With PBEsol, we obtain for Ti3V3CN5 in P3m1 a ΔE_f of -1.44 eV atom⁻¹.